Within DFT (r2SCAN), an In atom (bonded to 5 O and 1 H; to 6 O without the defect; 2.15 Å from the defect) at an O vacancy holding two H (charge +2; as one H on metal and a hydroxyl; the missing O was bonded to 3 In and 1 Zn; nearest metals Zn at 1.9 Å, In at 2.2 Å, In at 2.2 Å, In at 2.7 Å and Zn at 3.3 Å) in amorphous indium zinc oxide with an atomic In:Zn ratio of 1:1 (remark: not checked against measurements; a learned potential made the glass; the structure isn't a minimum in HSE06; without the cell's charged background, about 0.2 eV higher per unit of positive charge; with the core hole its sign may differ) is found to have an initial-state In 1s binding energy relative to the average for indium in the defect-free film of 0.41 eV and an initial-state In 1s core-level binding energy shift relative to the same atom in the defect-free structure of 0.37 eV. The O knock-on in Si2N2O (disilicon dinitride oxide) (sinoite structure, axes c < b < a, bonded to 2 Si, 200-atom cell at 0 K, kicked about 3° off [0-10], 100° from pointing at a bonded neighbour, one trajectory after a recoil of 13.1 eV) was studied in DFT (r2SCAN) (remark: not checked against measurements), where its excess energy of the relaxed damaged cell over the undamaged cell equals 7.42 eV. Within LAK on r2SCAN geometries, an O atom (bonded to 3 In and 1 Ga; 2.68 Å from the defect) at an O vacancy holding one H (charge -1; as H on metal; the missing O was bonded to 1 In and 3 Ga; nearest metals Ga at 2.0 Å, Ga at 2.2 Å, Ga at 2.5 Å, In at 2.5 Å and In at 2.9 Å) in amorphous InGaZnO4 (remark: such values missed their lab check; a learned potential made the glass; metals trap two of the electrons, and in HSE06 such forms are almost never as stable as charge +1) is found to have a C_Q(¹⁷O) of 2.12 MHz. interstitial O near the interface of amorphous Al2O3 on amorphous InGa3Zn2O8 (0.9 Å into the amorphous InGa3Zn2O8 from interface 2, bonded to 1 Al + 1 In + 1 O at charge +2, bonded to 1 Ga + 1 In + 1 Zn at charge -2) was studied in hybrid DFT (HSE06) (remark: one site in one model; a metastable level; the glass itself may hold the carrier; not converged with the cell's size; this method missed its lab check; includes rebonding), where its configuration-coordinate difference ΔQ between the +2 and +1 charge states equals 6.7 amu^½ Å. Within r2SCAN-D4//ωB97X-D3(BJ), the gas-phase dissociative ionization e⁻ + SiFClBrI → SiClBrI⁺ + F + 2 e⁻ (remark: not checked against measurements) is found to have a thermochemical threshold at 0 K of 13.84 eV. Within HSE06 on r2SCAN geometries, an O atom (bonded to 2 In and 1 Zn at 1.91 to 2.11 Å) in amorphous mixed oxide of indium, gallium and zinc in the atomic proportions 3:1:2 (defect-free, quenched sample 5) (remark: such values missed their lab check; a learned potential made the glass) is found to have a C_Q(¹⁷O) of 5.81 MHz. Within DFT (r2SCAN), Zr on In's site in zinc-blende InP (F-43m) (charge +1) is found to have a Zr–P distance to the 4 nearest P neighbors of 2.54 angstrom and a Zr–P bond-stretching force constant (4 nearest P neighbours) of 7.5 eV/Å². O interstitial in an amorphous In-Zn mixed oxide (In:Zn = 2:1 by moles of metal) (at a site where it rests at charge 0 as a peroxide ion, with O bonded to Zn at 2.08 Å, In at 2.18 Å, In at 2.44 Å, and O bonded to In at 2.26 Å, In at 2.27 Å, Fermi level at the conduction band minimum, against ½O2) was studied in HISS (remark: a learned potential made the glass; not checked against measurements, and a related check on crystals missed; one site in one model), where its formation energy in charge state 0 equals 1.18 eV. the aqueous wet-etch step in which two HF together break the Hf-O bond of the HfO2 model Hf(OH)3-OHf(OH)3 (3 further explicit waters, etchant at 1 mol/L, its parts already together, an alternative to the lowest path found, a path on which the metal first binds the new group) was studied in PBE0-D3(BJ)/SMD//B3LYP-D4 (remark: this method missed its lab check; the metal has fewer neighbors than in many solids, so may react far more easily than its film; the metal may hold too few waters; ωB97M-V's barriers on metals are below measured ones; forms with a further bridge, which can be much lower, were left out), where its Δ‡G at 25 °C (greatest increase from the reactants or any preceding local minimum) equals 60.1 kJ/mol. Ca on Al's site in alpha-Al2O3 (R-3c) (charge -1, no free-carrier scattering, 1e20 defects/cm³) was studied in r2SCAN + T-matrix and Boltzmann transport (remark: this method missed its lab check on dopants that give free carriers), where its average phonon-defect scattering rate at 2 THz due to the mass difference only equals 0.017 ns⁻¹, its average phonon-defect scattering rate at 3 THz due to the mass difference only equals 0.10 ns⁻¹, its average phonon-defect scattering rate at 4 THz due to the mass difference only equals 0.39 ns⁻¹, its average phonon-defect scattering rate at 6 THz due to the mass difference only equals 4.2 ns⁻¹, its average phonon-defect scattering rate at 8 THz due to the mass difference only equals 22 ns⁻¹ and its average phonon-defect scattering rate at 12 THz due to the mass difference only equals 17 ns⁻¹. Within rev-vdW-DF2, Ni in place of one Si atom 5.1 Å below the Si-terminated PtSi(011) surface (axes b < a < c) (remark: this method missed its lab check on pure metals) is found to have a substitution energy relative to bulk Si and ferromagnetic bulk Ni of 0.96 eV. The P_Ge–H_i center in diamond-cubic germanium (Fd-3m) (at the measured lattice, charge 0, C3v symmetry) was studied in DFT (PBEsol) (remark: the structure may be metastable in r2SCAN), where its d(H–Ge) at the defect (64-atom host supercell, 1 k-point) equals 1.637 angstrom and its P–Ge separation averaged over 3 neighbours of the defect's phosphorus atom (64-site supercell, single-k-point sampling) equals 2.386 angstrom. Within r2SCAN ΔSCF on r2SCAN+rVV10 geometries, a Cr atom (bonded to 6 C) of intact adsorbed Cr(CO)6 on bare Si(100), with buckled dimers (p(2×2)) (coverage 0.85 per nm²) (remark: not checked against measurements; less sure for a transition metal in a compound) is found to have an initial-state contribution to the Cr 2p3/2 core-level shift relative to Cr bonded to 6 C in gas-phase Cr(CO)6 of 0.15 eV. CH4(ads) → CH3(ads) + H(ads) on Si-terminated tetragonal WSi2(112) was studied in harmonic transition-state theory on rev-vdW-DF2 (remark: this method missed its lab check on barriers), where its base-10 logarithm of the forward reaction rate constant in s⁻¹ at 200 °C equals -3.5, its base-10 logarithm of the forward reaction rate constant in s⁻¹ at 300 °C equals -1.2, its base-10 logarithm of the forward reaction rate constant in s⁻¹ at 400 °C equals 0.5, its base-10 logarithm of the per-site reverse rate constant in s⁻¹ at 300 °C and unit coverages equals -6.5 and its log10 of the reactive sticking coefficient at 300 °C equals -12.4. Within CCSD(T)//PBE0-D3(BJ), the gas-phase reaction SnH2(NMe3) → SnH2 + NMe3 (remark: not checked against measurements) is found to have a bond dissociation enthalpy (BDE) at 298 K of 105.7 kJ/mol. Within ωB97M-V//r2SCAN+rVV10, the reaction C3H9OSi* + H* → C3H10OSi at a full inhibitor layer of hexamethyldisilazane (bound by SiMe3(NHSiMe3) + H* → SiC3H9* + SiC3H11N; 2.5 per nm²) on a-HfO2 with a surface OH coverage of 6.7 per nm² (1.19 nm² cell) (remark: r2SCAN+rVV10 missed its lab check on layers' densities and losses; one patch of a glass that a learned potential made) is found to have an energy barrier of 0.88 eV, an energy of reaction to the adsorbed products of 0.82 eV, an energy change of reaction, with the gaseous product released from the surface of 2.36 eV and an energy required to desorb the gaseous product of 1.54 eV. Within HSE06 (partly with r2SCAN force constants) + T-matrix and Boltzmann transport, interstitial Al in zinc-blende GaAs (F-43m) (charge +3, no free-carrier scattering, 1e20 defects/cm³) (remark: the same calculation in r2SCAN missed its lab check on dopants that give free carriers; the defect's scattering is probably a little low) is found to have an average rate of phonon scattering by defects at 0.5 THz of 0.010 ns⁻¹, an average rate of phonon scattering by defects at 1 THz of 0.27 ns⁻¹, an average rate of phonon scattering by defects at 1.5 THz of 4.0 ns⁻¹, an average rate of phonon scattering by defects at 2 THz of 69 ns⁻¹, an average rate of phonon scattering by defects at 3 THz of 54 ns⁻¹ and an average rate of phonon scattering by defects at 4 THz of 230 ns⁻¹. Within B3LYP-D4/C-PCM, the aqueous Ta–O cleavage intermediate of TaO(OH)2-OTaO(OH)2 (cluster model for Ta2O5) with HBr as the attacking reagent (3 further explicit waters, etchant at 1 mol/L, its parts already together, a path on which the metal first binds the new group; at this point: with the bond whole and a new group other than water on the metal) is found to have a Ta-O bond distance (bond to the leaving group) of 2.125 angstrom, a tantalum–bromine distance in the new bond of 2.692 angstrom and a ∠(new ligand–central atom–leaving group) of 80 °. an isolated pair of neutral He and Fe atoms (lowest electronic state found, relative to the separate atoms) was studied in scalar-relativistic r2SCAN (remark: not checked against measurements), where its potential energy of interaction with the atoms 0.25 Å apart equals 754.6 eV, its potential energy of interaction with the atoms 0.3 Å apart equals 492.2 eV, its potential energy of interaction with the atoms 0.35 Å apart equals 331.6 eV, its potential energy of interaction with the atoms 0.4 Å apart equals 230.4 eV, its potential energy of interaction with the atoms 0.45 Å apart equals 164.8 eV and its potential energy of interaction with the atoms 0.5 Å apart equals 121.0 eV. A surface Rh atom (bonded to 9 Rh, and to Co of the adsorbate; level with the adsorbate-free surface's top heavy atom) beside the adsorbed product of the step CoCp(CO)2 → Co(C5H5)(CO)* + CO* on pristine Rh(111) (coverage 1.01 per nm²) was studied in RPBE ΔSCF on r2SCAN+rVV10 geometries (remark: its lab check passed, but had no case like this; the product may have lower forms), where its Rh 3d5/2 binding energy (referenced to the Fermi level, calibrated to one measured line) equals 307.04 eV and its rhodium 3d5/2 core-electron binding energy shift (ΔCEBE) from the same level in the substrate equals -0.18 eV. Within r2SCAN+rVV10, an isolated Ru adatom on Cu(100) under 1.5% biaxial tensile strain is found to have a d_min(adatom–Cu) at the saddle point of the lowest-energy hopping path of 2.35 angstrom, an elevation above the unadsorbed surface's outermost atom at the activated state of the easiest hop of 1.74 angstrom, a Bader charge at the saddle point for the most favorable hop of 0.07 e and an unsigned Hirshfeld spin moment of the adatom in the transition state for the easiest hop of 2.60 Bohr magnetons. OsAl(110) in the CsCl structure with 7.9 × 10^14 O atoms/cm², deposited at random and then annealed (mean of 2 samples, 102 Å² surface cell) was studied in LAK + Boltzmann transport (remark: the same calculation in r2SCAN missed its lab check on pure metals; the bare face reconstructs in this cell), where its 1 - p (0 for a specular surface) equals 0.654, its ⟨Δρ·d⟩ per surface, average over current directions, thick film equals 7.24 μΩ cm nm, its (ρ_film − ρ_0)·t/2 for a thick film with two identical surfaces, j ∥ [001] equals 3.56 μΩ cm nm and its (ρ_film − ρ_0)·t/2 for a thick film with two identical surfaces, j ∥ [1-10] equals 10.93 μΩ cm nm. Within HSE06-D3(BJ)//r2SCAN+rVV10, the reaction SiHCl3(g) → SiCl3* + H* (dissociative adsorption) at neighbouring atoms of two dimers in one row (bare Ge and bare Ge) on clean (001) surface of silicon with 2×1 periodicity (2.36 nm² cell) (remark: not checked against measurements) is found to have a reactant adsorption energy (negative if bound) of -0.65 eV. Within r2SCAN+rVV10, a single Pt adatom on bare TaC(100) (unreacted with the surface) (remark: this method missed its lab check) is found to have an adatom adsorption energy vs. free atom, sign chosen so that positive means bound of 5.07 eV.